DFT results

Formula & Space group & Case & Method & Remark & Result \\
\hline
dipalladium silicide & P-62m, No. 189 & randomly distributed Si vacancies, 10% of Si sites, equivalent to 3.2 per 100 total lattice sites, no thermal vibrations, isotropic average & LDA + Kubo-Greenwood on PBEsol geometries & not checked against measurements; part may come from the host's own distortion; many defects may have changed form on relaxing & residual (zero-temperature) resistivity 64.3 uOhm cm; residual resistivity per unit defect concentration 20 μΩ cm per % of sites \\
clean W(110) & - & reaction Mo(NtBu)2(NMe2)2 → Mo(NtBu)2(NMe2)* + NMe2* (Mo(NtBu)2(NMe2)2 = bis(tert-butylimido)bis(dimethylamido)molybdenum), supercell area of 1.48 nm² & r²SCAN+rVV10 & this method missed its lab check on barriers; a higher saddle may lie on the way; the saddle may be that of another motion & reaction barrier from the adsorbed state 0.12 eV; apparent barrier (transition state vs. separated reactants) -5.44 eV \\